DFT results

Ca2IrRhAl (Imm2) was studied in r2SCAN meta-GGA, where its elastic Debye temperature θ_D equals 300.8 K. Within PBEsol+D3(BJ), the (001) surface of CdGa2GeO6 (C2/c) (10.5 Å film) (remark: doubtful: it includes the strain energy of another functional's geometry) is found to have a surface energy of 1.38 J/m^2.